DFT results

1. Fe5CuSe6 [R-3]: MACE-MPA-0 (machine-learned potential) lowest zone-center optical phonon frequency (negative if imaginary) 33.42 cm^-1
2. Ca₂OF₂ [Cmmm], pressurized to 3 GPa: PBEsol me* 0.64 m_e
3. ordered WSe₀.₅Te₁.₅ [P-3m1]: rev-vdW-DF2 volumetric mass density 9.494 g/cc, average nearest-neighbor distance ⟨dNN⟩ 2.677 angstrom, a-axis length 3.476 angstrom, c lattice constant 27.74 angstrom
4. Hf₃Co₃Ge₂Si [P-62m], keeping the Ti₃Co₃Ge₂Si lattice: r2SCAN density of electronic states g(E) within roughly 0.2 eV on either side of the Fermi level 0.581 states/eV per atom
5. LaYO₃ (lanthanum yttriate) [P-3m1], (0001) biaxial strain, ε∥ = +1.6%, ε⊥ = 0: LDA average nearest-neighbor distance ⟨dNN⟩ 2.329 angstrom, shortest La nearest-neighbour distance 2.308 angstrom, longest La bond length in the first coordination shell 2.665 angstrom
6. intermetallic Ni₂Al [P-3m1]: PBEsol E_f -0.51 eV per atom
7. vanadium niobium oxide (VNbO₄) [Pc], (001) biaxial strain, ε∥ = +1.6%, ε⊥ = 0: CHGNet 0.3.0 (machine-learned potential) strain energy 5.561 meV/atom, ⟨σ∥⟩ (tension positive) 4.543 GPa
8. intermetallic Sr₂ZnBi₂ [Ibam], +1.2% [001] uniaxial strain: PBE+D3 strain energy 0.786 meV/atom, uniaxial normal stress (compression negative) 0.589 GPa
9. ordered Ga₀.₅Al₀.₅As₀.₅Sb₀.₅ [R3m], [1-100], [11-20] shear strain component = +4.5%: SevenNet-l3i5+D3(BJ) (machine-learned potential) (remark: without LO-TO splitting) highest Γ-point phonon frequency 314 cm^-1
10. orthorhombic MnNiGe, +1.2% [010] uniaxial strain: PBE (remark: doubtful) uniaxial normal stress (compression negative) 1.283 GPa
11. MgScAlO4 [R3m]: PET-OMAD-S (machine-learned potential) lowest zone-center optical phonon frequency (negative if imaginary) 137.5 cm^-1
12. barium tantalum ruthenium oxide (Ba₂TaRuO₆) [P4/mmm], -1% [100] uniaxial strain: MACE-MPA-0 (machine-learned potential) strain energy 0.870 meV/atom, uniaxial normal stress (compression negative) -2.014 GPa